AMSET without the carriers' screening of phonons (r²SCAN's bands fitted to HSE06's, with spin-orbit coupling) run on chalcopyrite CuGaTe₂ (I-42d, No. 122) finished: S (AMSET, n_e = 10¹⁹ cm⁻³, T = 900 K) = -343 μV K⁻¹, Fröhlich scattering rate for electrons in the pristine material at 900 K = 41.8 per ps, ratio of POP to total scattering rate for electrons in the pristine crystal at T = 900 K = 69 %, electron conductivity σ_n at 900 K (10¹⁹ electrons/cm³, AMSET) = 113 S/cm
AMSET without the carriers' screening of phonons (r²SCAN's bands fitted to HSE06's, with spin-orbit coupling) run on rhombohedral Bi₂Te₃ finished: S (AMSET, n_e = 10¹⁹ cm⁻³, T = 900 K) = -74 μV K⁻¹, Fröhlich scattering rate for electrons in the pristine material at 900 K = 93.6 per ps, ratio of POP to total scattering rate for electrons in the pristine crystal at T = 900 K = 84 %, electron conductivity σ_n at 900 K (10¹⁹ electrons/cm³, AMSET) = 491 S/cm
AMSET without the carriers' screening of phonons (r²SCAN's bands fitted to HSE06's, with spin-orbit coupling) run on CaSn₄Te₅ (R-3m, No. 166), temperature: 900, bands: hse06, carriers: electrons, doping: 19 finished: S (AMSET, n_e = 10¹⁹ cm⁻³, T = 900 K) = -269 μV K⁻¹, peak n-type thermoelectric power factor S²σ at 900 K from AMSET = 10.2 μW/(cm K²), n-type PF_max at 900 K (AMSET, best axis) = 13.7 μW/(cm K²), n-type power factor anisotropy at 900 K (AMSET, best-axis peak over worst-axis value at the same doping) = 4.3, peak n-type ZT at 900 K with an assumed lattice thermal conductivity = 0.44
AMSET without the carriers' screening of phonons (r²SCAN's bands fitted to HSE06's, with spin-orbit coupling) run on Bi₂Ga₄O₉ (P2₁2₁2, No. 18), temperature: 900, bands: hse06, carriers: electrons, doping: 19 finished: S (AMSET, n_e = 10¹⁹ cm⁻³, T = 900 K) = -394 μV K⁻¹, peak n-type thermoelectric power factor S²σ at 900 K from AMSET = 1.7 μW/(cm K²), n-type PF_max at 900 K (AMSET, best axis) = 3.3 μW/(cm K²), n-type power factor anisotropy at 900 K (AMSET, best-axis peak over worst-axis value at the same doping) = 4.2, peak n-type ZT at 900 K with an assumed lattice thermal conductivity = 0.14
AMSET without the carriers' screening of phonons (r²SCAN's bands fitted to HSE06's, with spin-orbit coupling) run on ordered Ga₀.₅Al₀.₅Sb (R3m, No. 160) finished: S (AMSET, n_e = 10¹⁹ cm⁻³, T = 900 K) = -231 μV K⁻¹, Fröhlich scattering rate for electrons in the pristine material at 900 K = 13.6 per ps, ratio of POP to total scattering rate for electrons in the pristine crystal at T = 900 K = 74 %, electron conductivity σ_n at 900 K (10¹⁹ electrons/cm³, AMSET) = 516 S/cm
AMSET without the carriers' screening of phonons (r²SCAN's bands fitted to HSE06's, with spin-orbit coupling) run on Cu2ZnGeTeS3 (P1), temperature: 900, bands: hse06, carriers: electrons, doping: 19 finished: S (AMSET, n_e = 10¹⁹ cm⁻³, T = 900 K) = -367 μV K⁻¹, peak n-type thermoelectric power factor S²σ at 900 K from AMSET = 14.1 μW/(cm K²), n-type PF_max at 900 K (AMSET, best axis) = 17.9 μW/(cm K²), n-type power factor anisotropy at 900 K (AMSET, best-axis peak over worst-axis value at the same doping) = 1.9, peak n-type ZT at 900 K with an assumed lattice thermal conductivity = 0.91
AMSET without the carriers' screening of phonons (r²SCAN's bands fitted to HSE06's, with spin-orbit coupling) run on InSiTe3 (P-31m) finished: S (AMSET, n_e = 10¹⁹ cm⁻³, T = 900 K) = -414 μV K⁻¹, Fröhlich scattering rate for electrons in the pristine material at 900 K = 138.2 per ps, ratio of POP to total scattering rate for electrons in the pristine crystal at T = 900 K = 93 %
AMSET without the carriers' screening of phonons (r²SCAN's bands fitted to HSE06's, with spin-orbit coupling) run on Mg5SeS4 (R-3m), temperature: 900, bands: hse06, carriers: electrons, doping: 19 finished: S (AMSET, n_e = 10¹⁹ cm⁻³, T = 900 K) = -385 μV K⁻¹, peak n-type thermoelectric power factor S²σ at 900 K from AMSET = 8.4 μW/(cm K²), n-type PF_max at 900 K (AMSET, best axis) = 9.3 μW/(cm K²), n-type power factor anisotropy at 900 K (AMSET, best-axis peak over worst-axis value at the same doping) = 1.5, peak n-type ZT at 900 K with an assumed lattice thermal conductivity = 0.52
AMSET without the carriers' screening of phonons (r²SCAN's bands fitted to HSE06's, with spin-orbit coupling) run on CuCd₂AlTe₄ (I-42m, No. 121) finished: S (AMSET, n_e = 10¹⁹ cm⁻³, T = 900 K) = -204 μV K⁻¹, Fröhlich scattering rate for electrons in the pristine material at 900 K = 75.0 per ps, ratio of POP to total scattering rate for electrons in the pristine crystal at T = 900 K = 90 %
AMSET without the carriers' screening of phonons (r²SCAN's bands fitted to HSE06's, with spin-orbit coupling) run on Ca₂BiF (Cmcm, No. 63), temperature: 900, bands: hse06, carriers: electrons, doping: 19 finished: S (AMSET, n_e = 10¹⁹ cm⁻³, T = 900 K) = -282 μV K⁻¹, peak n-type thermoelectric power factor S²σ at 900 K from AMSET = 3.7 μW/(cm K²), n-type PF_max at 900 K (AMSET, best axis) = 5.9 μW/(cm K²), n-type power factor anisotropy at 900 K (AMSET, best-axis peak over worst-axis value at the same doping) = 2.8, peak n-type ZT at 900 K with an assumed lattice thermal conductivity = 0.26
AMSET without the carriers' screening of phonons (r²SCAN's bands fitted to HSE06's, with spin-orbit coupling) run on 1T-HfS₂ finished: S (AMSET, n_e = 10¹⁹ cm⁻³, T = 900 K) = -556 μV K⁻¹, second-best-axis μ_n at 900 K computed with AMSET = 9 cm2/V·s, Fröhlich scattering rate for electrons in the pristine material at 900 K = 412.3 per ps, ratio of POP to total scattering rate for electrons in the pristine crystal at T = 900 K = 93 %, n-type power factor anisotropy at 900 K (AMSET, best-axis peak over worst-axis value at the same doping) = 55.8, n-type PF_max at 900 K (AMSET, best axis) = 41.5 μW/(cm K²)
AMSET without the carriers' screening of phonons (r²SCAN's bands fitted to HSE06's, with spin-orbit coupling) run on MgBe₂Se₃ (Cmc2₁, No. 36), temperature: 900, bands: hse06, carriers: electrons, doping: 19 finished: S (AMSET, n_e = 10¹⁹ cm⁻³, T = 900 K) = -526 μV K⁻¹, peak n-type thermoelectric power factor S²σ at 900 K from AMSET = 30.6 μW/(cm K²), n-type PF_max at 900 K (AMSET, best axis) = 33.0 μW/(cm K²), n-type power factor anisotropy at 900 K (AMSET, best-axis peak over worst-axis value at the same doping) = 1.1, peak n-type ZT at 900 K with an assumed lattice thermal conductivity = 1.39
AMSET without the carriers' screening of phonons (r²SCAN's bands fitted to HSE06's, with spin-orbit coupling) run on Pb₂P₂Se₆ (P2₁/c, No. 14), temperature: 900, bands: hse06, carriers: electrons, doping: 19 finished: S (AMSET, n_e = 10¹⁹ cm⁻³, T = 900 K) = -485 μV K⁻¹, peak n-type thermoelectric power factor S²σ at 900 K from AMSET = 5.0 μW/(cm K²), n-type PF_max at 900 K (AMSET, best axis) = 9.3 μW/(cm K²), n-type power factor anisotropy at 900 K (AMSET, best-axis peak over worst-axis value at the same doping) = 4.7, peak n-type ZT at 900 K with an assumed lattice thermal conductivity = 0.38
AMSET without the carriers' screening of phonons (r²SCAN's bands fitted to HSE06's, with spin-orbit coupling) run on CaAl₂Sb₂O₇ (R-3, No. 148), temperature: 900, bands: hse06, carriers: electrons, doping: 19 finished: S (AMSET, n_e = 10¹⁹ cm⁻³, T = 900 K) = -495 μV K⁻¹, peak n-type thermoelectric power factor S²σ at 900 K from AMSET = 4.7 μW/(cm K²), n-type PF_max at 900 K (AMSET, best axis) = 7.0 μW/(cm K²), n-type power factor anisotropy at 900 K (AMSET, best-axis peak over worst-axis value at the same doping) = 134.7, peak n-type ZT at 900 K with an assumed lattice thermal conductivity = 0.36
AMSET without the carriers' screening of phonons (r²SCAN's bands fitted to HSE06's, with spin-orbit coupling) run on Li₂SnSe₃ (Cc, No. 9) finished: S (AMSET, n_e = 10¹⁹ cm⁻³, T = 900 K) = -332 μV K⁻¹, Fröhlich scattering rate for electrons in the pristine material at 900 K = 302.2 per ps, ratio of POP to total scattering rate for electrons in the pristine crystal at T = 900 K = 86 %
AMSET without the carriers' screening of phonons (r²SCAN's bands fitted to HSE06's, with spin-orbit coupling) run on stannite Cu₂CdSiTe₄ finished: S (AMSET, n_e = 10¹⁹ cm⁻³, T = 900 K) = -332 μV K⁻¹, Fröhlich scattering rate for electrons in the pristine material at 900 K = 51.1 per ps
AMSET without the carriers' screening of phonons (r²SCAN's bands fitted to HSE06's, with spin-orbit coupling) run on Hg₂Zn₂Te₃Se (C2, No. 5) finished: S (AMSET, n_e = 10¹⁹ cm⁻³, T = 900 K) = -141 μV K⁻¹, Fröhlich scattering rate for electrons in the pristine material at 900 K = 88.2 per ps, ratio of POP to total scattering rate for electrons in the pristine crystal at T = 900 K = 95 %
AMSET without the carriers' screening of phonons (r²SCAN's bands fitted to HSE06's, with spin-orbit coupling) run on ordered Mg₀.₅Cd₀.₅Se (Pna2₁, No. 33), temperature: 900, bands: hse06, carriers: electrons, doping: 19 finished: S (AMSET, n_e = 10¹⁹ cm⁻³, T = 900 K) = -229 μV K⁻¹, peak n-type thermoelectric power factor S²σ at 900 K from AMSET = 3.7 μW/(cm K²), n-type PF_max at 900 K (AMSET, best axis) = 4.0 μW/(cm K²), n-type power factor anisotropy at 900 K (AMSET, best-axis peak over worst-axis value at the same doping) = 1.1, peak n-type ZT at 900 K with an assumed lattice thermal conductivity = 0.27
AMSET without the carriers' screening of phonons (r²SCAN's bands fitted to HSE06's, with spin-orbit coupling) run on tetradymite (Bi₂Te₂S) (R-3m, No. 166) finished: S (AMSET, n_e = 10¹⁹ cm⁻³, T = 900 K) = -137 μV K⁻¹, Fröhlich scattering rate for electrons in the pristine material at 900 K = 115.4 per ps, ratio of POP to total scattering rate for electrons in the pristine crystal at T = 900 K = 90 %, electron conductivity σ_n at 900 K (10¹⁹ electrons/cm³, AMSET) = 186 S/cm
AMSET without the carriers' screening of phonons (r²SCAN's bands fitted to HSE06's, with spin-orbit coupling) run on CdAlSbTe (R3m) finished: S (AMSET, n_e = 10¹⁹ cm⁻³, T = 900 K) = -417 μV K⁻¹, Fröhlich scattering rate for electrons in the pristine material at 900 K = 72.2 per ps
AMSET without the carriers' screening of phonons (r²SCAN's bands fitted to HSE06's, with spin-orbit coupling) run on CaMgZnAs2 (P3m1), temperature: 900, bands: hse06, carriers: electrons, doping: 19 finished: S (AMSET, n_e = 10¹⁹ cm⁻³, T = 900 K) = -450 μV K⁻¹, peak n-type thermoelectric power factor S²σ at 900 K from AMSET = 42.2 μW/(cm K²), n-type PF_max at 900 K (AMSET, best axis) = 59.1 μW/(cm K²), n-type power factor anisotropy at 900 K (AMSET, best-axis peak over worst-axis value at the same doping) = 7.2, peak n-type ZT at 900 K with an assumed lattice thermal conductivity = 1.53
AMSET without the carriers' screening of phonons (r²SCAN's bands fitted to HSE06's, with spin-orbit coupling) run on Cu₂BeGeTe₄ (I-4, No. 82) finished: S (AMSET, n_e = 10¹⁹ cm⁻³, T = 900 K) = -319 μV K⁻¹, Fröhlich scattering rate for electrons in the pristine material at 900 K = 22.0 per ps, n-type power factor anisotropy at 900 K (AMSET, best-axis peak over worst-axis value at the same doping) = 1.2
AMSET without the carriers' screening of phonons (r²SCAN's bands fitted to HSE06's, with spin-orbit coupling) run on Ga₂GeTe (I-42d, No. 122) finished: S (AMSET, n_e = 10¹⁹ cm⁻³, T = 900 K) = -301 μV K⁻¹, Fröhlich scattering rate for electrons in the pristine material at 900 K = 27.2 per ps, ratio of POP to total scattering rate for electrons in the pristine crystal at T = 900 K = 71 %, electron conductivity σ_n at 900 K (10¹⁹ electrons/cm³, AMSET) = 362 S/cm
AMSET without the carriers' screening of phonons (r²SCAN's bands fitted to HSE06's, with spin-orbit coupling) run on ScAlCO (R-3m, No. 166), temperature: 900, bands: hse06, carriers: electrons, doping: 19 finished: S (AMSET, n_e = 10¹⁹ cm⁻³, T = 900 K) = -469 μV K⁻¹, peak n-type thermoelectric power factor S²σ at 900 K from AMSET = 24.3 μW/(cm K²), n-type PF_max at 900 K (AMSET, best axis) = 35.7 μW/(cm K²), n-type power factor anisotropy at 900 K (AMSET, best-axis peak over worst-axis value at the same doping) = 23.5, peak n-type ZT at 900 K with an assumed lattice thermal conductivity = 1.16
AMSET without the carriers' screening of phonons (r²SCAN's bands fitted to HSE06's, with spin-orbit coupling) run on CuPt-ordered GaAs₀.₅P₀.₅ (R3m, No. 160) finished: S (AMSET, n_e = 10¹⁹ cm⁻³, T = 900 K) = -480 μV K⁻¹, Fröhlich scattering rate for electrons in the pristine material at 900 K = 42.2 per ps
AMSET without the carriers' screening of phonons (r²SCAN's bands fitted to HSE06's, with spin-orbit coupling) run on KAlSb₄ (Pnma, No. 62) finished: S (AMSET, n_e = 10¹⁹ cm⁻³, T = 900 K) = -318 μV K⁻¹, Fröhlich scattering rate for electrons in the pristine material at 900 K = 65.7 per ps
AMSET without the carriers' screening of phonons (r²SCAN's bands fitted to HSE06's, with spin-orbit coupling) run on Cd₂BeTe₃ (Cc, No. 9) finished: S (AMSET, n_e = 10¹⁹ cm⁻³, T = 900 K) = -214 μV K⁻¹, Fröhlich scattering rate for electrons in the pristine material at 900 K = 81.5 per ps, ratio of POP to total scattering rate for electrons in the pristine crystal at T = 900 K = 93 %
AMSET without the carriers' screening of phonons (r²SCAN's bands fitted to HSE06's, with spin-orbit coupling) run on MgCd₂ZnTe₄ (I-4, No. 82) finished: S (AMSET, n_e = 10¹⁹ cm⁻³, T = 900 K) = -196 μV K⁻¹, Fröhlich scattering rate for electrons in the pristine material at 900 K = 106.1 per ps, ratio of POP to total scattering rate for electrons in the pristine crystal at T = 900 K = 94 %
AMSET without the carriers' screening of phonons (r²SCAN's bands fitted to HSE06's, with spin-orbit coupling) run on HgBeTe₂ (I-42d, No. 122) finished: S (AMSET, n_e = 10¹⁹ cm⁻³, T = 900 K) = -443 μV K⁻¹, Fröhlich scattering rate for electrons in the pristine material at 900 K = 195.9 per ps, ratio of POP to total scattering rate for electrons in the pristine crystal at T = 900 K = 89 %, electron conductivity σ_n at 900 K (10¹⁹ electrons/cm³, AMSET) = 32 S/cm
AMSET, without screening, in r²SCAN with spin-orbit coupling run on InGeTe₃ (P-31m, No. 162), temperature: 900, carriers: electrons, doping: 19 finished: S (AMSET, n_e = 10¹⁹ cm⁻³, T = 900 K) = -430 μV K⁻¹